DFT results

* orthorhombic RhSr2BaO5 (No. 71): r2SCAN lattice constant a 3.842 Å, lattice constant b 5.985 Å, lattice constant c 11.82 Å, density 6.056 g/cm³, mean distance to the nearest neighbour 2.214 Å, shortest distance between two atoms 1.921 Å
* orthorhombic TiScMgS4 (No. 74), tin atom occupying a titanium lattice site (Sn_Ti), on 1 of 4 sublattice sites: r2SCAN lattice constant a 7.525 Å, lattice constant b 7.488 Å, lattice constant c 10.55 Å, mean distance from the doped site to its 6 nearest neighbours 2.672 Å, change in volume per atom 2.152 %
* monoclinic In2HgSe2Te2 (No. 5), gallium atom occupying an indium lattice site (Ga_In) (site 1 of 2), on 1 of 10 sublattice sites: r2SCAN lattice constant a 8.593 Å, lattice constant b 11.96 Å, lattice constant c 6.153 Å, mean distance from the doped site to its 4 nearest neighbours 2.543 Å, change in volume per atom -1.219 %
* monoclinic hafnium tritelluride (HfTe3) (No. 11), niobium atom occupying a hafnium lattice site (Nb_Hf), on 1 of 8 sublattice sites: r²SCAN+D3(BJ) lattice constant a 5.861 Å, lattice constant b 3.894 Å, lattice constant c 10.18 Å, mean distance from the doped site to its 8 nearest neighbours 2.939 Å, change in volume per atom -0.791 %
* orthorhombic AlCuSSe (No. 24), zinc atom occupying an aluminum lattice site (Zn_Al), 12.5% Zn-doped: r2SCAN lattice constant a 5.413 Å, lattice constant b 5.437 Å, lattice constant c 10.85 Å, mean distance from the doped site to its 4 nearest neighbours 2.378 Å, change in volume per atom 0.200 %
* Tl3NbS4 (I-43m), Hg substituting for Tl, 8.33% Hg: r2SCAN lattice constant a 7.699 Å, mean distance from the doped site to its 4 nearest neighbours 2.973 Å, change in volume per atom -1.265 %
* hcp Fe (P63/mmc), Ru substituting for Fe, 1 in 36: PBEsol (remark: doubtful) lattice constant a 2.438 Å, lattice constant c 3.865 Å, mean distance from the doped site to its 12 nearest neighbours 2.447 Å
* tetragonal Ni2PdPt (No. 99): r2SCAN lattice constant a 2.697 Å, lattice constant c 7.121 Å
* tetragonal TiZrHf2N4 (No. 123), niobium atom occupying a zirconium lattice site (Nb_Zr), on 1 of 4 sublattice sites: r2SCAN lattice constant a 4.473 Å, lattice constant c 4.474 Å, mean distance from the doped site to its 6 nearest neighbours 2.239 Å, change in volume per atom -0.783 %
* A15 IrV3 (No. 223), zinc atom occupying an iridium lattice site (Zn_Ir), on 1 of 8 sublattice sites: r2SCAN lattice constant a 4.754 Å, mean distance from the doped site to its 12 nearest neighbours 2.667 Å, change in volume per atom -0.132 %
* orthorhombic Ni4Hf3Si4 (No. 71), yttrium atom occupying a hafnium lattice site (Y_Hf) (6-fold site), on 1 of 9 sublattice sites: r2SCAN lattice constant a 3.835 Å, lattice constant b 6.382 Å, lattice constant c 12.62 Å, mean distance from the doped site to its 6 nearest neighbours 2.778 Å, change in volume per atom 1.431 %
* orthorhombic Al6Mn (No. 63), silicon atom occupying an aluminum lattice site (Si_Al) (site 2 of 3), 8.33% Si-doped: r2SCAN lattice constant a 7.433 Å, lattice constant b 6.340 Å, lattice constant c 8.752 Å, mean distance from the doped site to its 11 nearest neighbours 2.722 Å, change in volume per atom -1.485 %